## ordered Ga0.5Al0.5N [I-42d]
r²SCAN+rVV10 results
theoretical density: 4.78 g/cm^3
E_compound − E_competing phases: 14 meV atom⁻¹
crystal binding energy relative to isolated atoms: 5.27 eV atom⁻¹

## Sc7Zr11HgB34Bi [P3m1]
r²SCAN results
theoretical density: 5.87 g/cm^3
E_compound − E_competing phases: 31 meV atom⁻¹
D(EF): 0.22 per eV per atom

## YAsP4 [P2_1/m]
r²SCAN results
theoretical density: 3.77 g/cm^3
E_compound − E_competing phases: 15 meV atom⁻¹
crystal binding energy relative to isolated atoms: 4.05 eV atom⁻¹

## SbTe2 [R-3m]
r²SCAN+D4 results
theoretical density: 6.41 g/cm^3
E_compound − E_competing phases: 57 meV atom⁻¹
D(EF): 0.41 per eV per atom

## SnTa3S6 [P6_322]
r²SCAN+rVV10 results
theoretical density: 6.81 g/cm^3
crystal binding energy relative to isolated atoms: 5.84 eV atom⁻¹
D(EF): 0.259 per eV per atom

## Pd3B [P6_322]
r²SCAN results
theoretical density: 10.33 g/cm^3
E_compound − E_competing phases: 14 meV atom⁻¹
crystal binding energy relative to isolated atoms: 4.87 eV atom⁻¹
D(EF): 0.34 per eV per atom
experiment: Pd3B (Pnma): density 10.925 g/cm³ (X-ray)

## ZGP (ZnGeP2) [P-4m2]
r²SCAN+rVV10 results
theoretical density: 4.21 g/cm^3
crystal binding energy relative to isolated atoms: 3.47 eV atom⁻¹
experiment: ZnGeP2 (chalcopyrite, I-42d): density 4.17 g/cm³

## CsPt3In4Ga2 [P3m1]
r²SCAN+rVV10 results
theoretical density: 8.97 g/cm^3
E_compound − E_competing phases: 71 meV atom⁻¹
crystal binding energy relative to isolated atoms: 4.06 eV atom⁻¹
D(EF): 0.44 per eV per atom

## SrSn2Bi [R-3m]
r²SCAN+rVV10 results
theoretical density: 6.65 g/cm^3
E_compound − E_competing phases: 41 meV atom⁻¹
crystal binding energy relative to isolated atoms: 3.30 eV atom⁻¹
D(EF): 0.07 per eV per atom

## LiTlZnO3 [C222_1]
r²SCAN+rVV10 results
theoretical density: 7.06 g/cm^3
E_compound − E_competing phases: 37 meV atom⁻¹
crystal binding energy relative to isolated atoms: 3.77 eV atom⁻¹

## Sr3Nd4O9 [C2/m]
r²SCANh results
theoretical density: 6.14 g/cm^3

## ZnGa2GeAs4 [I-4]
r²SCAN+rVV10 results
theoretical density: 5.35 g/cm^3
E_compound − E_competing phases: 8 meV atom⁻¹
crystal binding energy relative to isolated atoms: 3.33 eV atom⁻¹